Computed values

Na2CdSnTe4 (space group #121); PBEsol (remark: doubtful: the gap is so narrow that the bands may be inverted); hole mass (harmonic mean over directions) 0.472 m_e
B6P4SbAs (space group #21); GLLB-SC; hole mass (harmonic mean over directions) 0.273 m_e
Al6P2Sb3As (space group #8); PBE (remark: doubtful); hole mass (harmonic mean over directions) 0.334 m_e
Mg6P3Br2Cl (space group #155); GLLB-SC; hole mass (harmonic mean over directions) 0.788 m_e
Al6As2PSb3 (space group #8); optB88-vdW; hole mass (harmonic mean over directions) 0.210 m_e; shear modulus (Hill average) 35.64 GPa; Young's modulus (Hill average) 88.78 GPa; highest zone-centre vibration of the computed cell 385.9 cm⁻¹
HfSnGeSi3N8 (space group #6); mBJ (remark: doubtful); hole mass (harmonic mean over directions) 1.998 m_e
Li2AlInSe4 (space group #82); PBEsol; hole mass (harmonic mean over directions) 0.523 m_e; shear modulus (Hill average) 14.70 GPa; Young's modulus (Hill average) 38.90 GPa; highest zone-centre vibration of the computed cell 362.2 cm⁻¹; energy of mixing from LiInSe2 and LiAlSe2 in the I-42d structure -0.782 meV/atom; Poisson's ratio (Hill average) 0.323
tungsten disulphide (space group #194), atomically thin sheet, 2 layers; optB88-vdW; hole mass (harmonic mean over directions) 0.971 m_e